Al₄RhRu₃ in No. 47 / BLYP (remark: doubtful: it includes the strain energy of another functional's geometry) / formation energy per atom -0.76 eV/atom
AlGa₃As₂Sb₂ in No. 160, [11̄00] axis strained uniaxially by +1% / DFT-LDA / volume 25.2 Å³ per atom
SiWCN in No. 156 / PET-OMat-S (machine-learned potential) / formation energy per atom -0.10 eV/atom
Ni₅Sc in No. 65 / HISS / density of states N(E) averaged over approximately E_F ± 0.2 eV 0.268 states/eV per atom / spin polarization P close to the Fermi level -3.33 % / highest spin moment of any atom 0.916 μB
AlBAs₂ in No. 115, under biaxial strain of +0.75% in the (001) plane / optB88-vdW / volume 18.8 Å³ per atom
In₇P₂As₃Sb₂ in No. 160, [11̄00] axis strained uniaxially by -0.75% / PET-OMat-S (machine-learned potential) / ΔE vs. the undeformed cell 0.344 meV atom⁻¹ / uniaxial normal stress (compression negative) -0.460 GPa
B₄N₂PAs in No. 160 / GGA-PBEsol / calculated band gap E_g 0.00 eV
In₂CuSnAu₂ in No. 115 / HSE06 hybrid DFT / lowest optical phonon frequency at Γ (imaginary shown as negative) 34.02 cm-1